DFT results

Q: What does GGA-PBEsol give for thiospinel FeLu2S4?
A: The DOS within ~0.4 eV of E_F is 0.483 states/eV per atom, the spin polarisation in the vicinity of the Fermi level is -97.96 % and the max. atomic spin moment m_s is 3.227 μ_B.

Task: estimate the GAM result for a (110) film of Nb8Mo (about 14 Å thick, with Ta for the outermost Nb).
Answer: workfunction 4.7 eV

Task: estimate the r2SCAN meta-GGA result for Al2Ba2Zn (space group Immm).
Answer: calculated E_g 0.0 eV

Q: What does DFT-LDA give for Na substituting for Ba (site 2 of 3) in Ba4Ta2O9 (space group P63/m) (1 in 8) (remark: doubtful: it includes the strain energy of another functional's geometry)?
A: The ΔE_sub is 3.8 eV.

Q: What does HSEsol give for the (100) surface of AmOCl (space group P4/nmm) (5.9 Å film)?
A: The max. atomic spin moment m_s is 5.407 μ_B.

Task: estimate the HSE12 result for the (100) facet of CaC2-type BaO2 (thickness t = 20.8 Å).
Answer: ionization energy 4.6 eV

Q: What does PBEsol+DMFT give for neutral Mn_{Bi} in BiMnPd5 (space group P4/mmm) (28-site supercell)?
A: The largest paramagnetic-state d-shell local moment at long times is 4.311 μ_B and the largest instantaneous d-shell magnetic moment is 4.369 μ_B.

Q: What does HSE06 hybrid DFT give for the (001) surface of Ti2TaSi6 (space group C222) (19.6 Å film) (remark: doubtful: it includes the strain energy of another functional's geometry)?
A: The E_surf is 2.3 J m-2.

Task: estimate the HSE06 hybrid DFT result for Cs2CaCdI6 (space group P-3m1).
Answer: calculated E_g 3.4 eV

Task: estimate the GGA-PBEsol result for Cd6HgS6Se (space group R3m).
Answer: lattice parameter along the a axis 4.150 Å and c 71.12 Å

Q: What does HSE03 give for the (11-20) facet of N2Y3 (space group R-3m) (thickness t = 3.5 Å)?
A: The calculated E_g is 0.0 eV.

Task: estimate the GGA-PBEsol result for As11Ga6In6P (space group Amm2).
Answer: highest Γ-point phonon frequency of the simulation cell 342.9 1/cm and enthalpy of mixing ΔH_mix from the Cmmm end members InGaP2 and InGaAs2 1.467 meV/atom

Q: What does HSE06+D3(BJ) give for a 2D sheet of Se2Ta (space group P-6m2) (4 layers thick)?
A: The DOS within ~0.2 eV of E_F is 0.649 states/eV per atom.

Task: estimate the r²SCAN+D3(BJ) result for a sheet of Hf3S5Te (space group P31m) (2 layers).
Answer: average electron effective mass 0.45 m_e

Task: estimate the GGA-PBEsol result for the (11-20) facet of AgCuF6 (space group R-3) (thickness t = 7.9 Å).
Answer: ionization energy 8.9 eV

Task: estimate the GGA-PBEsol result for the (10-10) facet of Mg5Zn (space group R32) (thickness t = 6.2 Å).
Answer: calculated E_g 0.0 eV

Task: estimate the PET-OMat-S (machine-learned potential) result for Si_{Mo} in As2Mo (space group C2/m) (1/12 substitution).
Answer: ΔE_sub 2.3 eV

Task: estimate the DFT-LDA result for Mn substituting for Ga in D03 Fe3Ga (space group Fm-3m) (1 in 8).
Answer: DOS within ~0.4 eV of E_F 1.159 states/eV per atom, spin polarisation in the vicinity of the Fermi level -14.50 %, net μ_spin per cell 49.76 μ_B and max. atomic spin moment m_s 2.391 μ_B

Q: What does PET-MAD-S 1.6 (machine-learned potential) give for K_{Ba} in AsBa3Sr (space group R-3m) (1/21 substitution)?
A: The ΔE_sub is 0.8 eV.

Q: What does AM05 give for Cd3S3Te2Zn2 (space group Cm)?
A: The average electron effective mass is 0.10 m_e.

Task: estimate the DFT-LDA result for Au3Cu (space group Pm-3m).
Answer: DOS within ~0.4 eV of E_F 0.263 states/eV per atom

Task: estimate the r2SCAN meta-GGA result for C_{Se} in stannite-type Cu2Se4SnZn (1/16 substitution).
Answer: calculated highest occupied to lowest unoccupied eigenvalue gap 0.000 eV

Q: What does r2SCAN meta-GGA give for the (100) facet of Co2InNb2 (space group P4/mbm) (thickness t = 14.0 Å)?
A: The workfunction is 4.2 eV.

Q: What does DD-RSH-CAM give for neutral v_{Ca} in Br3CaSbSr2 (space group P4/mmm) (28-site supercell) (remark: doubtful)?
A: The net μ_spin per cell is 2 μ_B.